formula, symmetry, functional, distance to the next valence band [eV]
trigonal GST427, -, r2SCAN+rVV10, 0.16
sodium monophosphide (NaP), "P2_12_12_1, no. 19", r2SCAN, 0.37
Ge1 Na1 Nb1 O5, "P2_1/c, no. 14", r2SCAN, 0.01
As1 Cs1 K2, "Fm-3m, no. 225", r2SCAN+rVV10, 0.00
K1 N6 Rb1, "I422, no. 97", r2SCAN, 0.22
Al3 Cl1 K4 O12 Si3, "P-43n, no. 218", r2SCAN, 0.00
K3 Pm2 Se6 Tm1, "C2/m, no. 12", r2SCAN+rVV10, 0.00
zinc tantalate (ZnTa2O6), "C2/m, no. 12", r2SCAN, 0.38